First-principles data

formula & system & method & remark & zinc-67 quadrupolar coupling C_Q [MHz] & η_Q \\
\hline
low-density amorphous InGaZnO4 (5.53 g/cm³) & Zn atom (bonded to 4 O; 3.84 Å from the defect) at an O vacancy (charge 0; the missing O was bonded to 2 Ga and 3 Zn; nearest metals Zn at 1.7 Å, Ga at 1.7 Å, Ga at 2.3 Å, Zn at 2.4 Å and Zn at 2.5 Å) & r²SCAN & such values missed their lab check; a learned potential made the glass; the sign means little, as η is near 1 & 16.7 & 0.95 \\